Computed values

We ran transition-state theory on rev-vdW-DF2//r2SCAN+rVV10 on the reaction In-O-H* + InMe3 → In-O-InMe2* + CH4 (next cycle's ligand exchange; following O-H* + InMe3 → O-InMe2* + CH4 and then O-InMe2* + H2O → O-InMe(OH)* + CH4 and then O-InMe(OH)* + H2O → O-In(OH)2* + CH4; the grafted In is bonded to one O and one OH of the surface) on (101) face of α-cristobalite (SiO₂) bearing 4.9 single silanols (≡Si–OH) per square nanometre (computational cell spanning 1.63 nm^2) (remark: r2SCAN+rVV10 missed its lab check on barriers; the reference surface relaxed to a lower form; the starting fragment isn't quite the equation's) and found that its common logarithm of the rate coefficient in s⁻¹ for reaction from the adsorbed state at T = 300 °C is 6.9 and its common logarithm of the rate coefficient in s⁻¹ for reaction from the adsorbed state at T = 400 °C is 7.7. When the reaction Ge-H* + InMe3 → Ge-Me* + InHMe2 (ligand's swap with surface hydrogen) on Ge(100)-2×1 with both atoms of every dimer capped by a single H (1.28 nm² simulation cell) is calculated with transition-state theory on ωB97M-V//r2SCAN+rVV10 (remark: not checked against measurements), the log10 of the rate coefficient in s⁻¹ for crossing the barrier out of the adsorbed state at 300 °C is -0.6 and the log10 of the rate coefficient in s⁻¹ for crossing the barrier out of the adsorbed state at 400 °C is 1.3. We ran transition-state theory on HSE06-D3(BJ)//r2SCAN+rVV10 on the etch step (*Si)SiCl3 + Br(g) → *Si• + SiBrCl3(g) (Br• breaking the last Si-Si back bond; once the site has reacted with 2 Cl2) on Si(100)-(2×1), with one Cl on each dimer atom (1.18 nm² cell) (remark: this method missed its lab check on barriers; a lower path may exist; includes the strain of a crowded layer; semilocal DFT tends to lower or remove radicals' barriers) and found that its log10 of the unimolecular rate constant in s⁻¹ at 25 °C, adsorbed state to transition state is 0.3, its log10 of the unimolecular rate constant in s⁻¹ at 250 °C, adsorbed state to transition state is 5.6 and its log10 of the unimolecular rate constant in s⁻¹ at 600 °C, adsorbed state to transition state is 8.4. We ran transition-state theory on RPBE//r2SCAN+rVV10 on the reaction N2H4(g) → NH2* + NH2* (dissociative adsorption; NH2 goes to the In rest atom and NH2 to the In adatom) at an adatom and the nearest rest atom (bare In and bare In) on clean In-adatom InN(0001)-(2×2) surface (1.30 nm² simulation cell) (remark: r2SCAN+rVV10 missed its lab check on barriers; a structure isn't fully relaxed) and found that its log10 of the rate coefficient in s⁻¹ for crossing the barrier out of the adsorbed state at 400 °C is 6.8, its log10 of the rate coefficient in s⁻¹ for crossing the barrier out of the adsorbed state at 550 °C is 8.1 and its log10 of the rate coefficient in s⁻¹ for crossing the barrier out of the adsorbed state at 700 °C is 9.0. We ran transition-state theory on rev-vdW-DF2//r2SCAN+rVV10 on the reaction O-H* + O-Ta(OH)4* → (O)2Ta(OH)3* + H2O (condensation; following O-H* + TaCl5 → O-TaCl4* + HCl and then O-TaCl4* + H2O → O-TaCl3(OH)* + HCl and then O-TaCl3(OH)* + H2O → O-TaCl2(OH)2* + HCl and then O-TaCl2(OH)2* + H2O → O-TaCl(OH)3* + HCl and then O-TaCl(OH)3* + H2O → O-Ta(OH)4* + HCl; the grafted Ta is bonded to one O and two OH of the surface) on hydroxylated α-Al₂O₃(0001) with 15.3 bridging OH per nm² (computational cell spanning 1.37 nm^2) (remark: not checked against measurements; the products lie above the transition state) and found that its log_10 of the elementary rate constant k in s⁻¹ for passage over the barrier at T = 100 °C is 7.6, its log_10 of the elementary rate constant k in s⁻¹ for passage over the barrier at T = 200 °C is 8.7, its log_10 of the elementary rate constant k in s⁻¹ for passage over the barrier at T = 300 °C is 9.4 and its log_10 of the elementary rate constant k in s⁻¹ for passage over the barrier at T = 400 °C is 9.9. We ran transition-state theory on r2SCAN+rVV10 on the etch step *NH2 + *NH → *N + NH3(g) (NH3 forming from NH2 and a neighbouring NH; once the site has reacted with 3 HBr) on bare β-Si3N4(0001) (1.50 nm² cell) (remark: not checked against measurements; the initial surface may have a lower form; the products lie above the transition state; the surface is metastable, as it has a lower form) and found that its log10 rate constant for passage through the transition state (s⁻¹, T = 25 °C) is -3.5, its log10 rate constant for passage through the transition state (s⁻¹, T = 250 °C) is 3.7 and its log10 rate constant for passage through the transition state (s⁻¹, T = 600 °C) is 7.5. We ran transition-state theory on r2SCAN+rVV10 on the reaction AlCl2* → AlCl* + Cl* (decomposition of an adsorbed fragment; the group's Cl moves to a surface Si atom that is two bonds from its site, and its Al atom bonds to a surface Si atom that is bonded to its site) at the two atoms of one dimer (Si-AlCl2 and Si-Cl) on Si₀.₅Ge₀.₅(001)-(2×1) at the Si in-plane lattice parameter (ε = −2.0%), otherwise clean (2.36 nm² simulation cell) (remark: this method missed its lab check on barriers; one random arrangement of the alloy; the surface rearranged as it relaxed) and found that its log10 of the rate coefficient for crossing the barrier, in s⁻¹, at 400 °C is 11.4, its log10 of the rate coefficient for crossing the barrier, in s⁻¹, at 600 °C is 11.5, its log10 of the rate coefficient for crossing the barrier, in s⁻¹, at 800 °C is 11.5 and its log10 of the rate coefficient for crossing the barrier, in s⁻¹, at 1000 °C is 11.6. We ran transition-state theory on ωB97M-V//r2SCAN+rVV10 on the ligand transfer O* + TaF5 → O-TaF4* + F*, which hands F to a top In atom (originally bonded to 5 O) on bare bixbyite In2O3(111) (1.78 nm² cell) (remark: not checked against measurements; a higher saddle may lie on the way; the barrier may be largely the molecule's release from another site; the ligand ends on another atom) and found that its log10 of the unimolecular rate constant in s⁻¹ at 150 °C, adsorbed state to transition state is -1.2, its log10 of the unimolecular rate constant in s⁻¹ at 250 °C, adsorbed state to transition state is 1.7 and its log10 of the unimolecular rate constant in s⁻¹ at 350 °C, adsorbed state to transition state is 3.6. We ran transition-state theory on rev-vdW-DF2//r2SCAN+rVV10 on the etch step *IrF5 + *F → IrF6(g) (the Ir is an adatom, and takes F from the terrace) on Ir(111) whose terrace holds 8.8 F atoms per nm² (in-plane supercell area: 1.02 nm2) (remark: not checked against measurements; a lower path may exist; a structure isn't fully relaxed; its electronic state is in doubt; the path was followed in a higher electronic state; the products lie above the transition state) and found that its log10 of the rate coefficient for barrier crossing in s⁻¹ at 25 °C is -11.5, its log10 of the rate coefficient for barrier crossing in s⁻¹ at 250 °C is -0.9 and its log10 of the rate coefficient for barrier crossing in s⁻¹ at 600 °C is 4.7. We ran transition-state theory on RPBE//r2SCAN+rVV10 on the reaction O-H* + Ga(NMe2)3 → O-Ga(NMe2)2* + HNMe2 (first ligand exchange) on hydroxylated (-111) surface of monoclinic HfO₂, bearing 2.3 terminal and 2.3 bridging OH groups per square nanometre (1.31 nm² simulation cell) (remark: r2SCAN+rVV10 missed its lab check on barriers; the reference surface relaxed to a lower form; the surface rearranged as it relaxed) and found that its log10 of the rate coefficient in s⁻¹ for crossing the barrier out of the adsorbed state at 100 °C is 6.6, its log10 of the rate coefficient in s⁻¹ for crossing the barrier out of the adsorbed state at 200 °C is 8.1, its log10 of the rate coefficient in s⁻¹ for crossing the barrier out of the adsorbed state at 300 °C is 9.0 and its log10 of the rate coefficient in s⁻¹ for crossing the barrier out of the adsorbed state at 400 °C is 9.7. We ran transition-state theory on rev-vdW-DF2//r2SCAN+rVV10 on the reaction Al(CH3)2* → AlCH3* + CH3* (decomposition of an adsorbed fragment; the group's CH3 moves to a surface Ga atom that is bonded to its site, and its Al atom bonds to a surface As atom that is two bonds from its site) at two bonded surface atoms (Ga-CH3 and As-Al(CH3)2) on otherwise clean GaAs(110) surface (1.35 nm² simulation cell) (remark: r2SCAN+rVV10 missed its lab check on barriers; the surface rearranged as it relaxed) and found that its log10[k(400 °C)/s⁻¹], starting from the first state of the path is 8.0, its log10[k(550 °C)/s⁻¹], starting from the first state of the path is 8.8 and its log10[k(700 °C)/s⁻¹], starting from the first state of the path is 9.3.